Al1 Co1 Rh1 Ti1(110) surface (P4mm, no. 99) (film thickness 6.4 Å) was studied in GGA-PBEsol, where its avg. NN distance r_NN equals 2.475 Å, its film thickness measured between the outermost atomic centers equals 4.444 Å and its shortest nearest-neighbor distance equals 2.365 Å.